{"formula": "Rh(EtCp)(cod) adsorbed on Rh(211) precovered with 7.9 O per nm²", "case": "1.78 nm² cell, cod: 1,5-cyclooctadiene", "xc": "RPBE//rev-vdW-DF2", "remark": "the same calculation in rev-vdW-DF2 missed its lab check on clean surfaces", "adsorbate binding energy (negative = attractive) [eV]": 0.20}
{"formula": "Ru(cymene)(chd) adsorbed on Ru(10-15) precovered with 5.9 O per nm²", "case": "1.69 nm² cell, chd: 1,3-cyclohexadiene, cymene: p-cymene", "xc": "RPBE//rev-vdW-DF2", "remark": "the same calculation in rev-vdW-DF2 missed its lab check on clean surfaces; the layer rearranges into a higher form than its reference, and a lower one may exist; an adsorbate's ring lies on the surface, and has nearly left its metal; an adsorbed state may be short-lived; it may split as it lands; the search may have missed a lower arrangement of the layer", "adsorbate binding energy (negative = attractive) [eV]": 0.84}